Computed values

Task: estimate the HSE06 ΔSCF on r2SCAN+rVV10 geometries result for a surface Ga atom (bonded to 4 O, and to Cl of the adsorbate; 2.0 Å below the adsorbate-free surface's top heavy atom) beside reacted TaCl5 (split into Cl4Ta (on In and O) and Cl (on Ga)) on amorphous InGaZnO4 with a surface OH density of 6.9 nm⁻² (adsorption density 0.86 nm⁻²) (remark: its lab check passed, but had no case like this; one small patch, and a learned potential made the glass; the surface is metastable, as it has a lower form; its calibration, in a metal, may not carry over; other products may be lower).
Answer: core-level Ga 2p3/2 binding energy (from the vacuum level of the adsorbate-free surface, calibrated to one measured line) 1122.08 eV

Q: What does ωB97M-V//ωB97X-D3(BJ) give for gaseous ZrCl3(OAc) (name: (acetato)trichlorozirconium)?
A: The change in the cation's energy on relaxing from the neutral's geometry is -1.02 eV and the change in the anion's energy on relaxing from the neutral's geometry is -0.48 eV.

Q: What does r2SCAN+rVV10 give for one H2O molecule in Al2SiO5 in the amorphous state (site of lowest insertion energy in one supercell, nearest atom of the unperturbed glass 2.35 Å from its center, tightest contact H–O 1.55 Å, thermal motion neglected) (remark: a learned potential made the glass; for the intact gas, which may also react with the glass)?
A: The harmonic wavenumber of the guest with the glass held still (7th highest mode) is 380 cm-1, the harmonic wavenumber of the guest with the glass held still (8th highest mode) is 310 cm-1 and the harmonic wavenumber of the guest with the glass held still (9th highest mode) is 200 cm-1.

Q: What does PBEsol give for Al0.75Sc0.25N:Mg,O (layered hexagonal, planarity enforced, Mg = 2.08% of cations, O = 2.08% of anions) (zero pressure, one Al35Sc12MgN47O SQS) (remark: not checked against measurements)?
A: The lattice constant a is 3.405 Å and the lattice constant c is 4.244 Å.

Q: What does r2SCAN+rVV10//rev-vdW-DF2 give for ring-C6 adsorbed on Si-terminated CoSi2(111) (ring-C6: a ring of bare carbon atoms) (remark: the same calculation in rev-vdW-DF2 missed its lab check)?
A: The formation energy (against CH4(g) and H2(g)) is 14.25 eV.

Task: estimate the ωB97M-V//r2SCAN+rVV10 result for octafluorocyclobutane adsorbed on bare monoclinic HfO2(-111) (associative (non-dissociative) adsorption at 0.76 nm⁻²) (remark: not checked against measurements).
Answer: adsorption energy (negative if bound) -0.67 eV

Task: estimate the ωB97M-V//r2SCAN+rVV10 with a CCSD(T) cluster correction result for the reaction N-H* + BuCHCH2 → N-(BuCHCH2·H)* (BuCHCH2 = 1-hexene) on amorphous Si3N4 with 4.3 NH2 and 4.3 NH per nm² (1.16 nm² cell) (remark: r2SCAN+rVV10 missed its lab check on barriers; its edge-sharing tetrahedra may be unusually reactive; one patch of a glass that a learned potential made; the slab has a lower form).
Answer: transition-state energy (relative to the separated reactants) 1.73 eV

Q: What does RPBE give for Ni_3 on O-terminated TiN(111), O filling every site of the next N layer (most favorable adsorption geometry found, cluster unreacted with the surface) (remark: the same calculation in r2SCAN+rVV10 missed its lab check; an idealized termination)?
A: The binding energy per atom against isolated adatoms (positive if bound) is 0.43 eV, the energy per atom relative to the bulk metal is 1.79 eV and the binding energy per atom against free atoms (positive if bound) is 2.34 eV.

Task: estimate the PBE0-D3(BJ)//ωB97X-D3(BJ) result for I⁻ formation from gaseous SiBr2I by electron-induced ion-pair dissociation, leaving SiBr2⁺ (remark: not checked against measurements).
Answer: thermochemical threshold energy at 0 K 7.80 eV

Task: estimate the HSE06 (relaxed in HSE06) result for molecular O2 trapped interstitially in an amorphous In/Ga/Zn oxide, In:Ga:Zn = 2:3:1 (site beside a cavity, triplet O2 when q = 0, no metal–O bond at either end, n-type limit with EF at the CBM, vs. O2 gas) (remark: a learned potential made the glass; not checked against measurements, and a related check on crystals missed; without dispersion; one site in one model).
Answer: formation energy (charge 0) 1.17 eV and formation energy (charge -2) -0.20 eV

Task: estimate the r2SCAN+rVV10 result for wurtzite AlN with Gd on 8.33% of the cation sites (stress-free, one quasi-random Al44Gd4N48 cell).
Answer: density 3.933 g/cm³, effective polar phonon frequency (perpendicular to c) 632 cm-1 and effective polar phonon frequency (along c) 567 cm-1

Task: estimate the transition-state theory with Eckart tunneling on r2SCAN-D4//ωB97X-D3(BJ) result for the gas-phase protolysis Mo(N(CH3)2)4 + HCl → Mo(N(CH3)2)3Cl + HN(CH3)2 (remark: the same calculation in ωB97M-V missed its lab check on rates; overstated, as the saddle lies below the reactants).
Answer: log10 of the rate constant in cm³ molecule⁻¹ s⁻¹ (100 °C, high-pressure limit) -11.2, log10 of the rate constant in cm³ molecule⁻¹ s⁻¹ (200 °C, high-pressure limit) -11.3, log10 of the rate constant in cm³ molecule⁻¹ s⁻¹ (300 °C, high-pressure limit) -11.3 and log10 of the rate constant in cm³ molecule⁻¹ s⁻¹ (400 °C, high-pressure limit) -11.4

Task: estimate the ωB97M-V//ωB97X-D3(BJ) result for the gas-phase dissociative ionization e⁻ + i-C3F7OCH3 → CH3OC(CF3)2⁺ + F + 2 e⁻ (parent molecule: heptafluoroisopropyl methyl ether).
Answer: thermochemical threshold energy at 0 K 12.83 eV

Q: What does rev-vdW-DF2 give for CCHCHCHO on the (10-11) surface of ruthenium?
A: The shortest bond from adsorbate C to surface Ru is 2.12 Å, the shortest bond from adsorbate O to surface Ru is 2.11 Å, the longest C-C bond length within the adsorbate is 1.47 Å, the longest C-H bond length within the adsorbate is 1.10 Å and the C-O bond length within the adsorbate is 1.37 Å.

Task: estimate the RPBE-D3//r2SCAN+rVV10 result for SiH(NMe2)3 adsorbed on bare Cu2O(111) (coverage 0.81 per nm², reacted: split into SiC6H18N3 (on Cu and O) and OH (with O from the surface, unbound), 1 Si-H bond opened) (remark: not checked against measurements; other products may be lower).
Answer: reactive adsorption energy from the gas (negative if exothermic) -3.39 eV

Q: What does transition-state theory on rev-vdW-DF2//r2SCAN+rVV10 give for the reaction MoCp2H2 → MoH(C5H5)2* + H* (MoCp2H2 = bis(cyclopentadienyl)dihydridomolybdenum) on hydroxylated monoclinic ZrO2 (-111) surface with a bridging OH density of 4.5 nm⁻² (cell footprint 1.33 nm², gas pressure set to 10 Pa) (remark: this method missed its lab check on sticking probabilities; includes a rearrangement of the surface; the product can fall back, so it assumes a further step that takes 1 s; with estimated vibrations)?
A: The log10 of the net rate per site in s⁻¹, ignoring competing reactions (150 °C) is -18.0, the log10 of the net rate per site in s⁻¹, ignoring competing reactions (250 °C) is -14.9, the log10 of the net rate per site in s⁻¹, ignoring competing reactions (350 °C) is -14.2 and the log10 of the net rate per site in s⁻¹, ignoring competing reactions (450 °C) is -14.1.